## wurtzite GaN [P63mc], vacancy of Ga next to interstitial F, charge +1, spin 3/2, about C3v symmetry, nucleus: Ga with 4 N at 1.94 to 1.96 Å, 4.71 Å from the atom with the most spin, mean of 6 alike
PBEsol on HSE06 geometries results
remark: a state with opposed spins is lower; the ground state is unsure; the isotropic part lacks core polarization
isotropic hyperfine parameter a(⁶⁹Ga): 1.54 MHz
b(⁶⁹Ga) (axial hf term, A∥ = a + 2b): 0.94 MHz

## gas-phase dissociation IrCp(NCMe) → Ir(NCMe) + Cp, NCMe: acetonitrile
r2SCAN-D4//ωB97X-D3(BJ) results
remark: not checked against measurements
ΔE_diss(0 K): 3.51 eV

## native oxide of molybdenum, modeled as amorphous MoO3 with 4.1 OH per nm², reaction Mo(NMe2)4 → Mo(NMe2)3* + NMe2* (with one of the surface's O pulled off it and onto the Mo; Mo(NMe2)4 = tetrakis(dimethylamido)molybdenum), simulation cell cross-section 1.46 nm²
rev-vdW-DF2//r2SCAN+rVV10 results
remark: not checked against measurements; one patch of a glass that a learned potential made
energy change of reaction from isolated reactants to adsorbed products: -3.46 eV

## WC [P-6m2], free-standing 1.28 nm thick (0001) film, 9 atomic layers, both faces W-terminated, 300 K, current along [1-100]
PBEsol on rescaled r2SCAN geometries results
remark: not checked against measurements
Sharvin conductance per width G_Sh/W at a Fermi-level offset of -0.2 eV: 7.90 G₀/nm
Sharvin conductance per width G_Sh/W at a Fermi-level offset of -0.1 eV: 7.50 G₀/nm
Sharvin conductance per width G_Sh/W at a Fermi-level offset of +0.1 eV: 6.84 G₀/nm
Sharvin conductance per width G_Sh/W at a Fermi-level offset of +0.2 eV: 6.66 G₀/nm